Calculations on MgBe4TeSe4 in P2_1 (compare: mixture) with RPBE against the same mixture yield an E_RPBE(compound) − E_RPBE(competing-phase mixture) of 46 meV/atom.
Calculations on intermetallic Pr5Pt3Au in P6_3/mcm (compare: mixture) with RPBE against the same mixture yield an E_RPBE(compound) − E_RPBE(competing-phase mixture) of 128 meV/atom.
Calculations on Ba3Y2UO9 in P63/mmc (compare: mixture) with RPBE against the same mixture yield an E_RPBE(compound) − E_RPBE(competing-phase mixture) of 70 meV/atom.
With RPBE against the same mixture, we obtain for Sr4GeO6 in R-3c (compare: mixture) an E_RPBE(compound) − E_RPBE(competing-phase mixture) of 116 meV/atom.
With RPBE against the same mixture, we obtain for VCr2C2 (vanadium chromium carbide) in Cmcm (compare: mixture) an E_RPBE(compound) − E_RPBE(competing-phase mixture) of 80 meV/atom.
Calculations on Be2PdS3 (beryllium palladium sulfide) in P4_2/mmc (compare: mixture) with RPBE against the same mixture yield an E_RPBE(compound) − E_RPBE(competing-phase mixture) of 15 meV/atom.
Calculations on Hf3Ni3Sb4 (hafnium nickel antimonide) in I-43d (compare: mixture) with RPBE against the same mixture yield an E_RPBE(compound) − E_RPBE(competing-phase mixture) of 27 meV/atom.
With RPBE against the same mixture, we obtain for RbLuHfO4 (rubidium lutetium hafnium oxide) in Pmc2_1 (compare: mixture) an E_RPBE(compound) − E_RPBE(competing-phase mixture) of 49 meV/atom.
With RPBE against the same mixture, we obtain for La2BiAs (lanthanum bismuth arsenide) in R-3m (compare: mixture) an E_RPBE(compound) − E_RPBE(competing-phase mixture) of 22 meV/atom.
With RPBE against the same mixture, we obtain for LaNi2SbO6 in P6_3/m (compare: mixture) an E_RPBE(compound) − E_RPBE(competing-phase mixture) of -1 meV/atom.
Calculations on Rb2HfZr3O9 in R3m (compare: mixture) with RPBE against the same mixture yield an E_RPBE(compound) − E_RPBE(competing-phase mixture) of 14 meV/atom.
With RPBE against the same mixture, we obtain for Ti2B2C in R-3m (compare: mixture) an E_RPBE(compound) − E_RPBE(competing-phase mixture) of 4 meV/atom.
With RPBE against the same mixture, we obtain for HgTi4TaF4 (mercury titanium tantalum fluoride) in R3m (compare: mixture) an E_RPBE(compound) − E_RPBE(competing-phase mixture) of 35 meV/atom.
With RPBE against the same mixture, we obtain for YWO4Br in P-1 (compare: mixture) an E_RPBE(compound) − E_RPBE(competing-phase mixture) of -65 meV/atom.
Calculations on lead hexacyanoferrate(II) (Pb2Fe(CN)6) in P-3 (compare: mixture) with RPBE against the same mixture yield an E_RPBE(compound) − E_RPBE(competing-phase mixture) of 212 meV/atom.